DFT results

Within HISS, HfTi2InB (P4/mmm) is found to have a lowest zone-center optical phonon frequency (negative if imaginary) of 116.0 cm^-1. Within BLYP+SOC, In2CuPSe2 (I-4m2) (P = 2 GPa) is found to have a lowest zone-center optical phonon frequency (negative if imaginary) of 50.12 cm^-1. Within r2SCAN, Pb4MgSeTe4 (Imm2) (at the lattice parameters of MgHg4SeTe4) is found to have a lowest zone-center optical phonon frequency (negative if imaginary) of -62.90 cm^-1. CuAuSb (F-43m) (at the lattice parameters of AuSnSb) was studied in LDA, where its lowest zone-center optical phonon frequency (negative if imaginary) equals -36.80 cm^-1. TiSiO4 (F-43m) (+1.5% biaxial strain in the (001) plane) was studied in PBEsol, where its lowest zone-center optical phonon frequency (negative if imaginary) equals 49.58 cm^-1. Within PBEsol, ZnHg2CdS4 (Cm) (-1.5% axial strain along [100] at fixed cross-section) is found to have a lowest zone-center optical phonon frequency (negative if imaginary) of 21.45 cm^-1. Within rVV10, CdPb3SSe3 (Imm2) ((001) plane strained biaxially by +1%) is found to have a lowest zone-center optical phonon frequency (negative if imaginary) of 18.74 cm^-1. Within vdW-DF3-opt1, AlCu2Pt (F-43m) is found to have a lowest zone-center optical phonon frequency (negative if imaginary) of 129.7 cm^-1.